First-principles data

Formula & Space group & Functional & Wavelength (dip in reflectance) [nm] & Reflectance (dip in reflectance) [%] \\
\hline
Ir₂RhMg₃Y₃ & P6̄2m & r2SCAN meta-GGA & 410 & 53 \\
Sn₄Pd₃MgCa₂ & P4̄m2 & r2SCAN meta-GGA & 470 & 31 \\
RhMg₃Ca₂ & R3̄m & r2SCAN meta-GGA & 620 & 57 \\
Sr2Au4Sn3Sb & P-4m2 & r2SCAN meta-GGA & 460 & 46 \\
MoSc & Imma & r2SCAN meta-GGA & 660 & 52 \\
YCu3Ga2 & Cmmm & r2SCAN meta-GGA & 390 & 44 \\
La₆NSe₃S₂ & C2/m & r2SCAN+rVV10 & 540 & 10 \\
RuTiYSi₂ & I4̄m2 & r2SCAN meta-GGA & 430 & 47 \\
BaIn6Bi2 & P4/mmm & r2SCAN+rVV10 & 420 & 71 \\
Zn₆PdRh & P4/mmm & r2SCAN meta-GGA & 520 & 39 \\
In₃CuNi₂Mg₃ & P6̄2m & r2SCAN meta-GGA & 690 & 55 \\
GaTiZr & P4/nmm & r2SCAN meta-GGA & 480 & 46 \\